DFT results

Compound  Symmetry  Method  Formation energy [eV atom⁻¹]
UAsS  I4/mmm  r2SCAN+rVV10  -1.45
Ni2AlSi3  R3m  r²SCAN  -0.47
NaInTeSe  I212121  HSEsol  -0.80
Cu2CoSnS4  I-42m  GGA-PBE  -0.33
PdCl3  R-3  r2SCAN+rVV10  -0.65
Ni(VO)2(PO4)2  P21/c  r2SCAN+U  -2.37
CrVO4  I41md  r2SCAN+U  -2.32
PbUO4  Pbcm  r2SCAN+rVV10  -2.70